Calculated properties

formula	functional	remark	result	experiment
Zn(0001) on SnO2(101) (rutile structure)	r2SCAN+rVV10	-	interfacial spacing d 2.27 Å	-
Ni(111) on Al2O3(0001) (corundum structure)	r2SCAN+rVV10	this method failed a lab check: a work of adhesion's change between two substrates	work of separation W_sep 1.45 J/m^2; effective work of adhesion min(W_sep, 2γ_metal) 1.45 J/m^2; wetting angle 114 deg	Ni on Al2O3: work of adhesion 0.435 J/m² (polycrystal, sintered at 1000 C in H2)
CuZn (110) on PtSi (011) (MnP type)	r2SCAN+rVV10	-	work of separation W_sep 2.28 J/m^2; effective work of adhesion min(W_sep, 2γ_metal) 2.28 J/m^2; wetting angle 66 deg; interfacial spacing d 1.83 Å	-
film of NiGe (101) (Pnma) on CdSe (11-20) (P63mc)	r2SCAN+rVV10	this method failed a lab check: work of separation	work of separation W_sep 1.37 J/m^2	-
PtS2 on WS2	r2SCAN+rVV10	-	E_bind 16.19 meV/Å^2; vdW gap width 3.41 Å; interface dipole potential step 0.035 eV	-
crystalline V3Pt electrode on a-ZrO2, interfacial oxygen 7 nm⁻²	r2SCAN with HSE06 band edges	a learned potential made the glass; doubtful	φBp 3.535 eV	-
crystalline Tc3Pt electrode on a-HfO2, interfacial oxygen 7 nm⁻²	r2SCAN meta-GGA	a learned potential made the glass	vacuum work function of the separated metal slab 6.162 eV; unrelaxed work of separation 2.385 J/m^2	-
crystalline W3AlC4 on amorphous HfO2 with 4.5 O/nm² between them	r2SCAN meta-GGA	a learned potential made the glass; this method failed its lab check	effective work function 4.185 eV	-
Co (100) (Fm-3m)/AlInP2 (001) (P-4m2) [zincblende (100)] contact	r2SCAN+rVV10 with HSE06 band edges	this method failed a lab check: a barrier's change between two metals on one substrate	φBn 0.89 eV; φBp 1.30 eV	-
PdSi/CdS (10-10) Schottky contact	r2SCAN with HSE06 band edges	this method failed a lab check: a barrier's change between two contacts on one III–V crystal; this method failed a lab check: a barrier's change between two nitrides or other such compounds on Si or Ge	φBn 0.42 eV; φBp 1.75 eV	-
film of NiSb (0001) (P63/mmc) on In2Si2O7 (110) (C2/m)	r2SCAN+rVV10	-	minimum interfacial distance 1.86 Å; interfacial dipole energy -0.39 eV	-
TiIr3/c-BN (110) Schottky contact	r2SCAN meta-GGA	-	interfacial energy σ 3.53 J/m^2	-
Ir (111) on BeAl2O4 (100) (olivine type)	r2SCAN+rVV10	this method failed a lab check: a work of adhesion's change between two substrates	work of separation W_sep 1.50 J/m^2; effective work of adhesion min(W_sep, 2γ_metal) 1.50 J/m^2; wetting angle 119 deg	-
junction between BaxSr1−xZrO3 (x = 0.5) and BaSnxTi1−xO3 (x = 0.25) on a (001) PbZr0.5Sn0.5O3 substrate	a dielectric-dependent hybrid+SOC	-	valence-band edge of Ba0.5Sr0.5ZrO3 above that of BaSn0.25Ti0.75O3 -0.557 eV; calculated band gap Eg of Ba0.5Sr0.5ZrO3 5.530 eV; calculated band gap Eg of BaSn0.25Ti0.75O3 3.373 eV	-
Fd-3m Ge(110) on Pnma SrH2(100)	r2SCAN+rVV10 with HSE06 band edges	-	valence-band edge of Ge above that of SrH2 1.55 eV; conduction-band edge of Ge above that of SrH2 -1.98 eV	-
Fm-3m Co(111) on P-3m1 Sb2Te(0001)	r2SCAN+rVV10	-	work of separation W_sep 1.62 J/m^2; minimum interfacial distance 2.63 Å; contact potential difference (CPD) 0.82 eV	-